{"formula": "amorphous HfO2 with 6.7 OH per nm²", "case": "reaction [C6H5O3P]H* + Hf(NMe2)4 → [C6H5O3P]Hf(NMe2)3* + HNMe2 (Hf(NMe2)4 = tetrakis(dimethylamido)hafnium) at a full inhibitor layer of phenylphosphonic acid (bound by PhPO3H2 + OH* → PC6H5O3* + H* + H2O; 3.3 per nm²), less one molecule per cell,, 1.19 nm² cell, gas at 10 Pa", "xc": "transition-state theory on ωB97M-V//r2SCAN+rVV10", "remark": "not checked against measurements; an upper limit; one patch of a glass that a learned potential made; the reference layer relaxed to a lower form; with estimated vibrations", "lg(r_net / s⁻¹) per site, competing pathways excluded, T = 150 °C": 4.1, "lg(r_net / s⁻¹) per site, competing pathways excluded, T = 250 °C": 4.1, "lg(r_net / s⁻¹) per site, competing pathways excluded, T = 350 °C": 4.0}